amorphous In-Ga mixed oxide with a molar In-to-Ga ratio of 2:1, O atom (bonded to 3 In and 1 Ga; 2.47 Å from the defect) at interstitial H (charge -1; as H on metal; nearest metals In at 1.8 Å, In at 2.0 Å, In at 2.1 Å, Ga at 3.2 Å and In at 3.5 Å) / r2SCAN meta-GGA (remark: such values missed their lab check; a learned potential made the glass; usually not the lowest form at this charge) / C_Q(¹⁷O): -1.58 MHz / EFG asymmetry parameter η: 0.88
monoclinic HfO2(-111), starting from the bare surface, with 2 F put in place of O at 0.8 per nm², recoil ejection of HfF from the surface, single trajectory, E_recoil = 22.75 eV, HfF with its bridging ligands kicked collectively along the outward normal, 6 Hf–O + 2 F–Hf bonds to the surface, Hf depth 1.59 Å below the top atom, cell area 1.31 nm², 0 K / r2SCAN molecular dynamics (remark: may be off, as the trajectory didn't conserve energy well) / ΔE_pot at 101.75 fs: 13.02 eV / ΔE_pot at 127.65 fs: 14.20 eV / ΔE_pot at 153.57 fs: 15.48 eV / ΔE_pot at 183.97 fs: 16.21 eV / ΔE_pot at 218.18 fs: 16.68 eV / ΔE_pot at 256.99 fs: 16.30 eV
α-quartz silicon dioxide, vacant oxygen site neighboring a substitutional sulfur impurity at the oxygen site, charge +1, spin 1/2, about C1 symmetry, nucleus: O with 2 Si at 1.61 to 1.62 Å, 3.19 Å from the atom with the most spin / r2SCAN on HSE06 geometries (remark: this charge is never the stable one; in a test radical the isotropic part was over 25% off the all-electron value) / isotropic hyperfine parameter a for ¹⁷O: -15.2 MHz / ¹⁷O anisotropic HFCC A_aniso (A∥ = A_iso + 2A_aniso): -1.98 MHz
the gas-phase dissociative electron attachment e⁻ + BMe2(OPh) → BMe(OPh) + CH3⁻ / ωB97M-V//ωB97X-D3(BJ) (remark: not checked against measurements) / thermochemical threshold Eth(0 K): 4.48 eV
amorphous indium gallium zinc oxide with an atomic ratio of In:Ga:Zn = 3:1:1, O atom (bonded to 3 In and 1 Zn; 2.74 Å from the defect) at an O vacancy (charge 0; the missing O was bonded to 2 In, 1 Ga and 1 Zn; nearest metals Ga at 1.4 Å, In at 2.0 Å, In at 2.2 Å, Zn at 2.6 Å and Ga at 3.2 Å) / r2SCAN meta-GGA (remark: not checked against measurements; a learned potential made the glass; it may ionize in a larger cell; with the core hole its sign may differ) / O 1s binding energy shift in the initial-state approximation, relative to the O mean in the pristine film: 0.62 eV / O 1s binding energy shift in the initial-state approximation, relative to the same atom without the defect: 0.10 eV
fluorine interstitial close to the amorphous Al2O3/amorphous InGaZnO4 interface, 6.3 Å into amorphous InGaZnO4 from interface 2, bonded to 2 In at charge +1 and to 2 In + 1 Zn at charge -1 / r2SCAN meta-GGA (remark: one site in one model; shallow levels aren't counted; includes a wider rearrangement of the stack; the defect moves or rebonds away from this site; its depth differs with its charge) / stable charge state at the VBM of amorphous InGaZnO4: 1 e / equilibrium charge state at EF = EC in a-InGaZnO4: -1 e
interstitial F at the metastable form of the coincidence interface of C54 TiSi2(001) with N-terminated TiN(111), one solute in every 1.38 nm², 7:19 surface cells coincident, 4.2° twist, TiN lattice strained by -3.1% and -3.6%, axes ordered from a (shortest) to c (longest) / r2SCAN meta-GGA (remark: not checked against measurements; an idealized interface, with no sites tried inside the TiN; the clean interface may be only metastable) / ground-state-site segregation energy from an interstitial site in bulk TiSi2 (negative if energetically favourable): -3.04 eV
amorphous indium gallium zinc oxide with an atomic ratio of In:Ga:Zn = 1:4:1, O atom (bonded to 2 Ga and 1 Zn; to 1 In, 2 Ga and 1 Zn without the defect; 1.88 Å from the defect) at interstitial H (charge +1; as a hydroxyl; nearest metals Ga at 2.4 Å, Ga at 2.4 Å, Ga at 2.8 Å, Zn at 2.9 Å and Ga at 3.0 Å) / r2SCAN meta-GGA (remark: not checked against measurements; a learned potential made the glass; without the cell's charged background, about 0.2 eV higher per unit of positive charge; with the core hole its sign may differ) / O 1s binding energy shift in the initial-state approximation, relative to the O mean in the pristine film: 0.33 eV / O 1s binding energy shift in the initial-state approximation, relative to the same atom without the defect: 0.04 eV